orthorhombic SrAgAu$_2$Ge (Imm2) was studied in r2SCAN meta-GGA, where its calculated E$_g$^SOC equals 0.00 eV.

monoclinic NiPt$_2$ (Pm) was studied in r2SCAN meta-GGA, where its calculated E$_g$^SOC equals 0.00 eV.

rhombohedral Sr$_4$Th$_3$ZrN$_8$ (R$\bar{3}$m) was studied in HSE06 hybrid DFT, where its calculated E$_g$^SOC equals 1.11 eV.

cubic SrLaPt$_4$ (F$\bar{4}$3m) was studied in r2SCAN meta-GGA, where its calculated E$_g$^SOC equals 0.00 eV.

Within r2SCAN meta-GGA, hexagonal Mg$_4$Pt$_2$AlSi (P$\bar{6}$m2) is found to have a calculated E$_g$^SOC of 0.00 eV.

rhombohedral TiP$_3$TeO$_{12}$ (R3c) was studied in HSE06 hybrid DFT, where its calculated E$_g$^SOC equals 0.00 eV.

trigonal PbAlTeO$_6$ (P$\bar{3}$1c) was studied in r2SCAN meta-GGA, where its calculated E$_g$^SOC equals 0.00 eV.

Within HSE06 hybrid DFT, Y3Bi2P (P-3m1) is found to have a calculated E$_g$^SOC of 0.00 eV.